First-principles data

monoclinic BeMg₃SeTe₂S (Cm) by PET-OMat-S (machine-learned potential) (remark: doubtful: the cell and its end members may not have kept one structure) → mixing energy relative to BeMg₃SeTe₃ and BeMg₃SeS₃ in the Cm structure 86.47 meV atom⁻¹